## MgHg4STe4 in I-4m2, (100) surface, 9.1 Å film
N12-SX results
valence band maximum below the vacuum level: 5.31 eV

## trigonal HfZr₂S₆ in P3̄1m, #162, two-dimensional (2D) nanosheet, 2 ML
rev-vdW-DF2 results
valence band maximum below the vacuum level: 6.53 eV